* SrNi2As2 (I4/mmm): r²SCAN formation energy per atom -0.73 eV per atom
* LaNbS4 (P-1): r2SCAN+rVV10 volume per atom 21.5 A^3/atom